Calculations on [Ge(C₉H₆NO)(OH)₄]- (solvent: water) (octahedral, singlet, ligand bound by 1 phenolic O and 1 ring N; ligand, in any protonation state: 8-hydroxyquinolinate) with B3LYP-D4/C-PCM with no outer waters yield a Ge–O bond length to the phenolic donor of 1.998 angstrom, a d(Ge–N_ring) of 2.141 angstrom, a smallest Ge–O bond length to a hydroxido ligand of 1.860 angstrom and a greatest germanium–oxygen distance to coordinated OH⁻ of 1.893 angstrom.